Calculated properties

* Hg4CdSeSTe3 [Pm]: MS-PBEl (remark: doubtful: it includes the strain energy of another functional's geometry) mixing energy relative to CdHg4Se2Te3 and CdHg4S2Te3 in the R3m structure -0.126 meV atom⁻¹